First-principles data

## Li2MgZnAs2 (P-4m2, #115)
BLYP results
average electron effective mass: 0.07 m0

## Cd2Zn2Se3Te (C2, #5)
HSE results
average electron effective mass: 0.11 m0